DFT-PBEsol run on NaSrTa2O6 (space group Cmmm), H_{i}^0 center, 30-atom cell, from the pure elements finished: defect formation enthalpy ΔHf = 2.28 eV
DFT-r2SCAN run on Fe2CuAl3, (110) film, about 8 Å thick, with Ag for the outermost Cu finished: calculated band gap Eg = 0.00 eV
DFT-r2SCAN run on B2 TiCo (space group Pm-3m), Li_{Ti} center, 1 in 16 finished: lattice parameter a = 2.978 Å, average of the 8 shortest interatomic distances from the doping site = 2.641 Å, volume change per atom = -1.008 %
MACE-MPA-0 (machine-learned potential) run on ordered Sr2Sn0.5Si0.5O4 (space group F222) finished: transverse sound velocity vt of the polycrystalline aggregate = 2.637 km s⁻¹, ΘD (elastic) = 342.3 K
DFT-r2SCAN run on Pt7Sb (space group Fm-3m), Pt_{Sb}^0 center, 32-atom cell finished: average outward displacement of the defect's nearest neighbors = -0.008 Å, largest atomic shift in the host crystal = 0.008 Å
DFT-HSE06 run on HfZrN2 (space group Pmmn), Na substituting for Hf, 1 in 8 finished: density of states N(E) averaged over approximately EF ± 0.4 eV = 0.207 states/eV per atom
optB88-vdW run on SrPd2In (space group P6_3/mmc) (remark: doubtful: it includes the strain energy of another functional's geometry) finished: formation energy per atom = -0.69 eV atom⁻¹
SCAN+rVV10 run on YbBr2 (ytterbium(II) bromide) (space group Pnnm), (010)-oriented surface, 10.1 Å film (remark: 4f levels left out) finished: valence band maximum below the vacuum level = 7.71 eV
optB86b-vdW run on MgAuBiTe3 (space group P2_1/m) (remark: doubtful: it includes the strain energy of another functional's geometry) finished: formation energy per atom = -0.31 eV atom⁻¹
r²SCAN+rVV10 run on Mo2IrNiGe2 (space group P-4m2), (001) surface, 6.3 Å film finished: density of states N(E) averaged over approximately EF ± 0.2 eV = 0.592 states/eV per atom, spin polarization near EF = 34.76 %, maximum site-projected spin moment = 0.959 μ_B
HSEsol run on ScSbTe (space group Pnma), (001)-oriented surface, 14.5 Å film finished: calculated lowest direct band-gap energy E_dir = 0.687 eV
vdW-DF-C09 run on ReGaSi (space group P4/nmm), (110) surface, 11.2 Å film (remark: doubtful: it includes the strain energy of another functional's geometry) finished: E_surf = 2.47 J m-2